Computed values

orthorhombic Ga1 Ru2 V2 [Cmcm], (110) surface plane, 11.9 Å film
functional: r2SCAN
average nearest-neighbor distance ⟨d_NN⟩: 2.461 Å
film thickness measured between the outermost atomic centers: 11.27 Å
shortest interatomic distance d_min: 2.266 Å

Zr4C2TeSe [P-6m2], (11-20) surface, 5.2 Å film
functional: HSE06
E_vac − E_F: 3.67 eV

monoclinic Fe3 Pt4 Ti2 [C2/m], (001) surface plane, 23.0 Å film
functional: HSE06
net spin moment: 1.08 Bohr magnetons per atom

monoclinic Ge4 Si1 Sn1 [Cm]
functional: r2SCAN
remark: doubtful
electron band mass: 0.13 m0

monoclinic Mg1 S1 Se1 Zn1 [Cm], P substituting for Se (next to 4 Zn), 11.1% P
functional: r2SCAN
remark: doubtful
total spin magnetic moment of the cell: 1 Bohr magnetons

hexagonal Ba1 Ga6 Ni4 [P-6m2], neutral Ga vacancy (11-fold site), 33-atom cell
functional: r2SCAN
density of states within about 0.4 eV of the Fermi energy: 0.455 states/eV per atom

hexagonal barium monoaluminate [P6322], Br substituting for O (5-fold site), 12.5% Br
functional: r2SCAN
total spin magnetic moment of the cell: 1 Bohr magnetons
highest spin magnetic moment among all atomic sites: 0.069 Bohr magnetons

tetragonal B2 P1 V5 [I4/mcm], neutral P-on-vanadium antisite defect (14-fold site), 32-atom cell, from the pure elements
functional: vdW-DF-cx
remark: doubtful: it includes the strain energy of another functional's geometry
defect formation energy: 2.66 eV

orthorhombic Al1 Co2 Zr2 [Immm]
functional: r2SCAN
a-axis length: 4.028 Å
lattice constant b: 5.231 Å
unit-cell edge length c: 7.518 Å
crystal density: 6.863 g/cm³
average nearest-neighbor distance ⟨d_NN⟩: 2.513 Å
shortest interatomic distance d_min: 2.421 Å

Sc2BiSe [R-3m], (10-10) surface, 3.4 Å film
functional: PBEsol
density of states within about 0.2 eV of the Fermi energy: 1.215 states/eV per atom

monoclinic Ga1 Sb3 Sr3 [P21/c]
functional: HSE06
remark: doubtful: it includes the strain energy of another functional's geometry
formation enthalpy: -1.00 eV per atom

tetragonal La2 Pb1 Pd2 [P4/mbm], Sn substituting for Pb, 1 in 6
functional: r2SCAN
a-axis length: 8.017 Å
unit-cell edge length c: 3.925 Å
mean distance between the dopant and its 14 nearest neighbours: 3.469 Å
relative change in volume per atom: -0.331 %

Ta4CoIr3Ge4 [R3m]
functional: HSE06
remark: doubtful: it includes the strain energy of another functional's geometry
enthalpy of mixing ΔH_mix from the P-43m end members TaCoGe and TaIrGe: 13.13 meV atom⁻¹

orthorhombic Cd1 Se1 Te1 Zn1 [I212121], neutral native Te interstitial, 32-atom cell
functional: DD-r²SCANH
computed largest eigenvalue gap in the neighborhood of the Fermi level: 1.195 eV
computed HOMO-LUMO gap: 1.195 eV

rhombohedral Al2 As5 B1 Ga2 [R3m], Sn substituting for Al (site 2 of 2), 1 in 8
functional: PET-OMAD-S (machine-learned potential)
energy of substitution: 1.15 eV

tetragonal Co4 Sb2 Sc1 [P42/mnm], (100) surface plane, 3.6 Å film
functional: PBEsol
E_vac − E_F: 4.28 eV

monoclinic Ni6 Rh1 Zr2 [C2/m], (001) surface plane, 6.0 Å film
functional: LDA
computed energy gap: 0.00 eV

Rh3Ni2 [I4/mmm], neutral Ni vacancy, 25-atom cell
functional: PBEsol
remark: doubtful: the cells may be in different spin or electronic states, so their differences needn't come from the stated change
density of states within about 0.4 eV of the Fermi energy: 1.722 states/eV per atom

tetragonal Hf1 Sc2 Ti1 Zr4 [P4/mmm], neutral O at an interstitial site, 32-atom cell, from the pure elements
functional: r²SCAN+D3(BJ)-ATM
defect formation energy: -6.27 eV

CsK2Li3Se3O12 [Imm2]
functional: PBEsol+D3(BJ)
remark: doubtful: it includes the strain energy of another functional's geometry
formation enthalpy: -1.48 eV per atom

orthorhombic Ca2 Mg1 Pd2 [Immm], (100) surface plane, 4.3 Å film
functional: r2SCAN
computed energy gap: 0.00 eV

triclinic Ag1 O5 Se2 [P-1], neutral Cu at an interstitial site, 32-atom cell
functional: rVV10
maximum host-atom displacement: 2.399 Å

tetragonal Al4 Cu3 Mn1 [P4/mmm], (110) surface plane, 8.2 Å film
functional: r2SCAN
E_vac − E_F: 4.56 eV

ZrIBr2 [Amm2], S substituting for Br (site 1 of 3), 1 in 16
functional: HSE06+D3(BJ)
remark: doubtful: it includes the strain energy of another functional's geometry
energy of substitution: 0.19 eV